Task: estimate the HSE06 hybrid DFT result for La2Te2HF in P-6m2.
Answer: calculated smallest direct gap 2.439 eV, shear modulus (Hill average) 43.00 GPa, Young's modulus (Hill average) 106.6 GPa, elastic constant C11 127.9 GPa, elastic constant C12 48.16 GPa and elastic constant C13 37.37 GPa

Q: What does rVV10 give for triclinic C12H18Cd2Cl4N6S2 in P-1, No. 2?
A: The bulk modulus is 16 GPa.

Task: estimate the DFT (PBEsol) result for tetragonal ZrFeBC in P4/nmm, No. 129 (remark: not the ground state).
Answer: volume 10.5 Å³/atom

Q: What does DFT (PBEsol) give for monoclinic Sc2TaC2 in C2/c, No. 15 (-1% biaxial strain in the (001) plane)?
A: The volume is 14.0 Å³/atom.

Task: estimate the TM result for monoclinic Co2PtCu8 in C2/m, No. 12.
Answer: density of states within about 0.4 eV of the Fermi level 0.606 states/eV per atom, spin polarisation near the Fermi level -45.52 % and largest spin moment on one atom 1.739 μB

Task: estimate the MACE-MPA-0 (machine-learned potential) result for monoclinic PtAuIn3 in P2/m, No. 10 (remark: without LO-TO splitting).
Answer: highest zone-center phonon frequency 156 cm-1

Q: What does HSE06 hybrid DFT give for orthorhombic Sr3C in Cmme, No. 67?
A: The formation energy is 0.65 eV/atom.

Task: estimate the r2SCAN meta-GGA result for rutile VO2 (+2.4% uniaxial strain along [110], other dimensions held).
Answer: density of states within about 0.2 eV of the Fermi level 0.473 states/eV per atom, spin polarisation near the Fermi level 100 %, largest spin moment on one atom 1.172 μB, energy relative to the unstrained cell 8.118 meV/atom and uniaxial stress, positive in tension 11.02 GPa

Q: What does DFT (PBEsol) give for tetragonal FeRh4AuGa2 in P4/mmm, No. 123?
A: The bulk modulus is 216 GPa.

Q: What does DFT (PBEsol) give for Mo2GaC MAX phase in P63/mmc?
A: The volume is 13.0 Å³/atom.

Task: estimate the HSE12s result for tetragonal Hf2ZrSiSe8 in P-42m, No. 111.
Answer: onset of strong absorption (10 per μm) 1.341 eV, reflectance at 589 nm 36.19 %, refractive index at 589 nm 3.930, extinction coefficient at 589 nm 0.575, refractive index at 193 nm 1.671 and extinction coefficient at 193 nm 2.217

Q: What does r²SCAN+D3(BJ) give for CH7P7O4 in Pc (+1% biaxial strain in the (100) plane)?
A: The calculated smallest direct gap is 1.634 eV.

Task: estimate the AM05 result for Cs2CrClBr5 in I4mm (+1.2% biaxial strain in the (001) plane).
Answer: calculated band gap 0.00 eV

Task: estimate the r2SCAN meta-GGA result for IrPd3 in Pm-3m.
Answer: volume 14.7 Å³/atom

Task: estimate the HSE06 hybrid DFT result for monoclinic BaBiO3 in C2/m, No. 12.
Answer: calculated smallest direct gap 2.031 eV

Task: estimate the r2SCAN meta-GGA result for MgCu2-type PuNi2.
Answer: net magnetic moment 1.72 μB/atom

Q: What does SG4 give for La2InTe in Imma (remark: doubtful: it includes the strain energy of another functional's geometry)?
A: The formation energy is -0.94 eV/atom.

Task: estimate the r2SCAN meta-GGA result for orthorhombic Co6Sn5Al in Cmmm, No. 65.
Answer: density of states within about 0.4 eV of the Fermi level 0.238 states/eV per atom, spin polarisation near the Fermi level 13.07 % and largest spin moment on one atom 1.023 μB

Q: What does HSE06 hybrid DFT give for rhombohedral Na4CdAs2 in R-3m, No. 166 (-1.2% biaxial strain in the (0001) plane)?
A: The calculated smallest direct gap is 1.194 eV, the hole mass (harmonic mean over directions) is 0.637 m_e, the energy relative to the unstrained cell is 1.288 meV/atom and the mean in-plane stress, positive in tension is -0.628 GPa.

Q: What does MACE-MPA-0+D3(BJ) (machine-learned potential) give for monoclinic Ba2Ag2S2Se in C2/m, No. 12?
A: The shear modulus (Hill average) is 17.23 GPa, the Young's modulus (Hill average) is 45.05 GPa, the Poisson's ratio (Hill average) is 0.307, the longitudinal speed of sound in a polycrystal is 3.405 km/s, the transverse speed of sound in a polycrystal is 1.796 km/s and the elastic Debye temperature is 196.6 K.

Task: estimate the r2SCAN meta-GGA result for orthorhombic AlB3N2P2 in Pmm2, No. 25.
Answer: calculated band gap 0.00 eV

Task: estimate the SCAN0 result for orthorhombic PbSnMgTe3 in Imm2, No. 44.
Answer: calculated smallest direct gap 1.833 eV

Q: What does r²SCAN-L give for CoAu6 in R-3m?
A: The net magnetic moment is 0.27 μB/atom.

Task: estimate the r2SCAN meta-GGA result for orthorhombic WCuAl in Imma, No. 74.
Answer: formation energy -0.12 eV/atom